First-principles data

an As dangling bond (backed by two Ga and one Al) with added H near the interface of Al2O3 on As-terminated GaAs(001) (1.0 Å into the GaAs from interface 2, the lower As-terminated (001) face of GaAs against Al2O3) was studied in hybrid DFT (HSE06) (remark: one site in one model; shallow levels aren't counted; a lower structure may be missing), where its stable charge state at the VBM of GaAs equals 2 e and its stable charge state at the CBM of GaAs equals 0.00 e.
Within RPBE on r2SCAN geometries, Nb(Ni) in NiAl (Pm-3m, cubic) (chemical potentials bounded by the elemental phases or spontaneous vacancy formation, competing compounds not considered) (remark: not checked against measurements) is found to have a heat of solution of bulk niobium at the Ni-rich limit of 2.39 eV and a heat of solution of bulk niobium at the Al-rich limit of 1.35 eV.